Within r²SCAN+rVV10, the band of the Si-Cl stretch of Cl bonded to Si (mixed with the skeletal bend at SiH bonded to Cl and two O; one mode per cell) at the reacting site after the step O-SiHCl2* + H2O → O-SiHCl(OH)* + HCl (earlier: SiHCl3 binds at O-H and loses Cl as HCl) on amorphous SiO₂ slab bearing 4.1 OH per square nanometer of surface (1.5 nm² supercell) (remark: one small patch, and a learned potential made the glass; the product may have lower forms; less sure, as it couples to atoms that were held) is found to have a contribution of the assigned motion to the band of 68 %.

The band of the skeletal bend at N bonded to two C and Hf (mixed with the skeletal bend at Hf bonded to Ge and three N; the 2nd highest in wavenumber of 3 such; one mode per cell) at the reacting site after the step Ge-H* + Hf(NEtMe)4 → Ge-Hf(NEtMe)3* + HNEtMe on hydrogen-terminated germanium (100)-(2×1) with one hydrogen atom at each end of every dimer (1.3 nm² supercell) was studied in r²SCAN+rVV10 (remark: the product may have lower forms), where its contribution of the assigned motion to the band equals 43 %.

The band of the antisymmetric stretch of H bonded to B and Ge (mixed with the symmetric stretch of H bonded to B and Ge; one mode per cell) at the reacting site after the step B2H6(g) → BH3* + BH3(g) (at the two atoms of one dimer (bare Ge and bare Ge)) on otherwise H-covered Si(001)-2×1, with its top layer of Ge (2.4 nm² supercell) was studied in r²SCAN+rVV10 (remark: the product may have lower forms), where its contribution of the assigned motion to the band equals 65 %.

The band of the rock of CH2 bonded to C and N (mixed with the rock of CH3 bonded to C; 3 modes per cell) at the reacting site after the step Hf(NEtMe)4 → Hf(NEtMe)3* + NEtMe* on clean β-Si₃N₄(0001) slab (1.5 nm² supercell) was studied in r²SCAN+rVV10 (remark: the product may have lower forms), where its contribution of the assigned motion to the band equals 46 %.